Computed values

With PET-OMat-S (machine-learned potential), we obtain for potarite (PdHg) a bulk modulus of 113 GPa. Calculations on TaNiSi (F-43m) with DFT (PBEsol) yield a lowest optical phonon at the zone centre (negative if imaginary) of 239.2 cm⁻¹.